Calculated properties

sapphire (Al2O3), Tc replacing Al (Tc_{Al}), charge +2, spin 1, about C1 symmetry, nucleus: Al with 6 O at 1.81 to 2.04 Å, 2.89 Å from the atom with the most spin
functional: hybrid DFT (HSE06)
quadrupole coupling constant CQ(²⁷Al): -3.39 MHz
η: 0.10
site spin magnetisation (Voronoi-cell integration): 0.004 electrons
s-orbital spin population in the atom's PAW sphere: 0.002 electrons
PAW-sphere p spin population of the atom: 0.001 electrons